With HSE06 ΔSCF, we obtain for a Zr atom (bonded to 6 O at 2.05 to 2.46 Å; 2.1 Å from the defect's centre; 3.6 Å into the orthorhombic Hf0.5Zr0.5O2 from the interface) at an O vacancy (charge -2; 1.8 Å into the orthorhombic Hf0.5Zr0.5O2 from the interface) in a stack of orthorhombic Hf0.5Zr0.5O2(100) on amorphous SiO2 (remark: atoms' shifts narrowly missed their lab check; one small model of the interface; the alloy is an ordered stand-in) a core-level Zr 3d binding-energy shift (relative to the mean line inside the orthorhombic Hf0.5Zr0.5O2 without the defect) of -2.76 eV.

With PBEsol ΔSCF on r2SCAN geometries, we obtain for interstitial hydrogen complexed with carbon incorporated on the oxygen sublattice in baddeleyite (ZrO2) (charge +1, on the O site with 3 Zr at 2.05 to 2.16 Å, atom: Zr with 6 O at 2.08 to 2.23 Å and 1 C at 2.20 Å, 2.2 Å from the defect) (remark: such values missed their lab check, which had only other elements) a Zr 3d XPS chemical shift relative to the defect-free host of -0.56 eV.

Calculations on a Zr atom (bonded to 7 O at 2.06 to 2.45 Å; 2.1 Å from the defect's centre; 0.5 Å into the amorphous ZrO2 from the interface) at an O vacancy (charge +2; 0.6 Å into the amorphous ZrO2 from the interface) in a stack of a-ZrO2/a-Al2O3 stack with HSE06 ΔSCF (remark: atoms' shifts narrowly missed their lab check; one small model of the interface; includes a wider rearrangement of the stack) yield a core-level shift (CLS) of Zr 3d from its mean binding energy inside the pristine (defect-free) amorphous ZrO2 of 1.28 eV.

Calculations on lanthanum incorporated on the zirconium sublattice in HfZrO4 (Pc) (polar orthorhombic phase, Hf and Zr in alternate (001) planes, charge -1, atom: Zr with 7 O at 1.98 to 2.30 Å, 3.8 Å from the defect) with r2SCAN ΔSCF (remark: such values missed their lab check, which had only other elements) yield a Zr 3d XPS chemical shift relative to the defect-free host of -0.28 eV, a Zr 3d initial-state CLS vs. defect-free bulk of -0.28 eV and a final-state contribution to the Zr 3d core-level shift relative to the perfect crystal of 0.00 eV.